Simulation summary

low-density a-InGaZnO₄ (ρ = 5.53 g/cm³), Zn atom (bonded to 4 O at 1.92 to 1.99 Å) (the lower in coupling of 2 such), quenched, defect-free, sample ID 6; r2SCAN with semicore states (remark: such values missed their lab check; a learned potential made the glass); ⁶⁷Zn NQCC (C_Q): -16.5 MHz